[DFT (r2SCAN)] Zr3NbCu2 (P4/mmm), (110) surface, 9.3 Å film: surface energy = 1.70 J/m²
[MACE-MPA-0 (machine-learned potential)] IrNiSi (No. 129), neutral antisite iridium on the nickel sublattice (Ir_Ni), 24-atom cell, from the pure elements: formation energy = 0.55 eV
[DFT-PBEsol] Li2Nb2Se3S (P3m1), (11-20) surface, 5.2 Å film: electron affinity = 4.55 eV
[DFT-PBEsol] BaHg2 (Imma): density of states within about 0.4 eV of the Fermi level = 0.695 states/eV per atom
[hybrid DFT (HSE06)] ordered Hf0.25Ti0.75Si (No. 26), (010)-oriented surface, 10.1 Å film: density of states within about 0.2 eV of the Fermi level = 0.439 states/eV per atom
[hybrid DFT (HSE06)] Al (No. 166), (0001)-oriented surface, 14.0 Å film (remark: doubtful): density of states within about 0.2 eV of the Fermi level = 0.462 states/eV per atom
[optB88-vdW] VGaO3 (No. 63) (remark: not the ground state): largest spin moment on one atom = 1.874 μB
[DFT (r2SCAN)] InAl3As3Sb (No. 6), aluminum-site zinc (Zn_Al) (next to 4 As), 1 in 12: lattice constant a = 5.910 Å, lattice constant b = 4.162 Å, lattice constant c = 8.334 Å, mean distance from the doped site to its 4 nearest neighbours = 2.487 Å, change in volume per atom = -0.200 %
[DFT-PBEsol] Sc3NiCu2 (No. 65) (remark: without LO-TO splitting): highest zone-center phonon frequency = 241 cm⁻¹
[hybrid DFT (HSE06)] La3MnGa3Ge2 (No. 189) (remark: not the ground state; doubtful: it includes the strain energy of another functional's geometry): formation energy = -0.66 eV per atom
[hybrid DFT (HSE06)] Ca3Au8Sn3 (No. 2), neutral antisite tin on the calcium sublattice (Sn_Ca) (next to 12 Au and 4 Sn), 28-atom cell: density of states within about 0.4 eV of the Fermi level = 0.324 states/eV per atom
[r²SCAN+D3(BJ)] β-GaS (No. 194), gallium-site germanium (Ge_Ga), 1 in 16: lattice constant a = 3.590 Å, lattice constant c = 15.50 Å, mean distance from the doped site to its 4 nearest neighbours = 2.422 Å, change in volume per atom = 0.524 %
[HSE12] Sc4AsSb3 (Cmmm), Ge substituting for As, 1 in 4: density of states within about 0.4 eV of the Fermi level = 0.111 states/eV per atom
[SevenNet-l3i5 (machine-learned potential)] CrIr (No. 65), (100)-oriented surface, 5.7 Å film: surface energy = 2.82 J/m²
[HISS] Ti3Se2 (No. 139): density of states within about 0.4 eV of the Fermi level = 0.362 states/eV per atom
[MGGAC] 2H-MoS2, molybdenum-site germanium (Ge_Mo), 1 in 8: computed widest gap near the Fermi level = 0.597 eV, computed gap between filled and empty levels = 0.000 eV
[r²SCAN+SOC] Hf2Si (No. 140), silicon-site tin (Sn_Si), 1 in 8: density of states within about 0.4 eV of the Fermi level = 0.406 states/eV per atom
[DFT-PBEsol] La4Si3 (No. 220), neutral vacancy on the lanthanum sublattice (V_La), 28-atom cell: density of states within about 0.4 eV of the Fermi level = 0.758 states/eV per atom
[hybrid DFT (HSE06)] Ca5Au2 (No. 15), (001)-oriented surface, 7.6 Å film: computed band gap = 0.00 eV
[DFT (LDA)] MgInBr3 (No. 62), (001)-oriented surface, 7.6 Å film: computed band gap = 3.17 eV
[MACE-MPA-0 (machine-learned potential)] Cd5ZnS5Se (No. 146), sulfur-site tellurium (Te_S) (site 3 of 3), 1 in 10: substitution energy = 0.71 eV
[DFT (r2SCAN)] ordered Hf0.5Ti0.5Ni (No. 11): lattice constant a = 5.151 Å, lattice constant b = 4.002 Å, lattice constant c = 6.184 Å, density = 9.674 g/cm³, mean distance to the nearest neighbour = 2.532 Å, β of the conventional cell = 112.2 °
[MS-B86bl] Hf2ZrNbN4 (No. 166), (11-20)-oriented surface, 4.7 Å film (remark: doubtful: it includes the strain energy of another functional's geometry): surface energy = 2.61 J/m²
[vdW-DF2] CoNi3 (P4/mmm), (110) surface, 6.9 Å film: work function = 4.59 eV